[r2SCAN+rVV10] HgAlS2 (P-1): heat of formation = -0.80 eV/atom
[r2SCAN] zinc tetracyanonickelate (ZnNi(CN)4) (P42/mcm, No. 132): low-frequency dielectric constant = 3.4
[r2SCAN] PtNa (P63/mmc, No. 194): heat of formation = 0.00 eV/atom
[an independent-particle absorption spectrum (r2SCAN+rVV10, shifted to HSE06's gap)] orthorhombic silicon disulfide: optical birefringence at 589 nm = 0.215, index of refraction at 589 nm = 2.13, calculated offset of the absorption edge above Eg = 0.74 eV